Relaxed structures from a DFT study of a free-standing (112) film of 10 cation layers cut from tetragonal (P42/nmc) ZrO2; indexed on a 3.6 × 3.6 × 5.2 Å cell, bare

They can include metastable forms, forms that only their symmetry keeps from distorting, and reference structures, such as a clean host or a free molecule. Many lattices were held, and may come from another functional. Learned potentials proposed many of the starting structures, and made any amorphous part.

A film (40 O and 20 Zr atoms), relaxed in r2SCAN+rVV10:
60
Lattice="5.0837 0 0 0 7.2749 0 0 0 30.8" pbc="T T F"
O 0.905 1.358 7.031
O 3.749 5.718 6.993
O 1.293 5.833 7.193
Zr 2.559 4.136 7.429
Zr 2.469 0.226 7.464
O 3.408 2.231 7.536
O 0.761 3.738 8.356
Zr 0.021 1.899 8.794
Zr 5.081 5.702 8.771
O 3.808 0.115 9.101
O 1.289 0.187 9.223
O 3.293 4.529 9.211
O 3.809 2.251 10.604
O 0.708 5.121 10.65
O 1.27 2.356 10.745
Zr 2.563 0.551 10.911
Zr 2.523 4.017 11.069
O 3.249 5.994 11.51
O 0.71 0.224 11.977
Zr 0.002 2.178 12.456
Zr 5.082 5.699 12.587
O 3.245 1.116 12.834
O 3.801 3.851 12.761
O 1.263 3.981 12.863
O 0.691 1.623 14.309
O 3.804 6.026 14.282
O 1.26 6.151 14.405
Zr 2.54 4.315 14.556
Zr 2.536 0.551 14.672
O 3.228 2.509 15.187
O 0.687 4.01 15.618
Zr 5.078 5.969 16.13
Zr 5.083 2.204 16.248
O 3.802 0.369 16.398
O 1.263 0.493 16.52
O 3.233 4.897 16.494
O 3.804 2.538 17.939
O 1.259 2.669 18.042
O 0.703 5.405 17.969
Zr 2.54 0.82 18.216
Zr 2.544 4.342 18.347
O 3.251 6.296 18.827
O 0.709 0.526 19.294
Zr 5.064 2.503 19.734
Zr 0.021 5.971 19.891
O 3.811 4.164 20.058
O 3.251 1.398 20.153
O 1.267 4.269 20.198
O 0.752 1.991 21.591
O 3.831 6.331 21.58
O 1.266 6.404 21.701
Zr 2.54 0.817 22.032
Zr 2.562 4.62 22.008
O 3.302 2.781 22.448
O 0.87 4.288 23.27
Zr 5.011 6.293 23.337
Zr 0.018 2.383 23.373
O 3.837 0.686 23.611
O 1.21 0.801 23.807
O 3.449 5.16 23.772
